Calculated properties

- MnTlSbCl$_6$ (P312): r2SCAN+U+rVV10 ⟨V$_{Bader}$⟩(Tl) 32.6 Å^3, ⟨V$_{Bader}$⟩(Mn) 11.4 Å^3, ⟨V$_{Bader}$⟩(Sb) 18.7 Å^3, ⟨V$_{Bader}$⟩(Cl) 32.8 Å^3
- Ni$_2$Ca$_3$Si$_3$ (Cmcm): r2SCAN interband part of Im ε(ω) at a photon energy of 0.5 eV 50, interband part of Im ε(ω) at a photon energy of 0.75 eV 25, interband part of Im ε(ω) at a photon energy of 1 eV 21, interband part of Im ε(ω) at a photon energy of 1.25 eV 17, interband part of Im ε(ω) at a photon energy of 1.5 eV 14, interband part of Im ε(ω) at a photon energy of 2 eV 11
- La$_2$SbSe$_5$ (Pbam): r2SCAN+rVV10 product of resistivity and electron mean free path along the least favourable axis 175 ×10⁻¹⁶ Ω m²
- Ba3Au4 (Immm): r2SCAN real part of the relative permittivity at 633 nm -3.2, ε$_2$ at 633 nm 10
- NbSeBr$_3$ (P2/c): r2SCAN+rVV10 distance to the convex hull 0.0 meV per atom, cohesion energy 3.77 eV/atom, mass density 4.83 g/cm³
- Ni$_8$La$_3$Sr (R3m): r2SCAN (remark: metallic, and in good metals electrons carry most of the heat) Pugh's ratio B/G 3.75, P-wave velocity V$_P$ 4.11 km s⁻¹, speed of sound (transverse waves) 1.82 km s⁻¹, Debye-averaged speed of sound 2.06 km s⁻¹, Θ$_D$ 242 K, κ$_{min}$ 0.67 W m-1 K-1
- Rb$_2$SeOF$_4$ (Cmcm): r2SCAN formation energy per atom -2.28 eV/atom
- Pd$_4$Li$_{15}$ (I$\bar{4}$3d): r2SCAN small-sphere absorption in water over the 400–700 nm range 39 μm²/μm³, small-sphere absorption in water over the 700–1350 nm range 3.6 μm²/μm³